First-principles data

Task: estimate the r2SCAN result for Pd₂BiTe (No. 187).
Answer: bulk modulus K 102 GPa

Q: What does MACE-MPA-0 (machine-learned potential) give for Mg₂Cd₂ZnSe₅ (No. 8)?
A: The bulk modulus K is 45 GPa.

Q: What does LDA give for NaScTe₂ (No. 194)?
A: The bulk modulus K is 39 GPa.

Task: estimate the rVV10 result for SnHfSSe₃ (No. 6).
Answer: bulk modulus K 29 GPa

Task: estimate the LDA result for Fe₃GaAl₂ (No. 123).
Answer: bulk modulus K 207 GPa

Task: estimate the SevenNet-l3i5+D3(BJ) (machine-learned potential) result for C₂₄H₁₅F₆O₈SbS₈ (No. 2).
Answer: bulk modulus K 12 GPa

Q: What does SevenNet-0 (machine-learned potential) give for TaW₄Cr₄ (No. 139)?
A: The bulk modulus K is 270 GPa.

Q: What does PBEsol give for CrCoAl (No. 107)?
A: The bulk modulus K is 206 GPa.

Task: estimate the EAM (force field) result for PtAg₁₅ (No. 187).
Answer: bulk modulus K 101 GPa

Task: estimate the SG4 result for Ti₆Ga₂O (No. 225).
Answer: bulk modulus K 147 GPa

Q: What does PBEsol give for NaLi₂YP₂ (No. 164)?
A: The bulk modulus K is 48 GPa.

Task: estimate the rVV10 result for C8H6O2 (P21/c).
Answer: bulk modulus K 11 GPa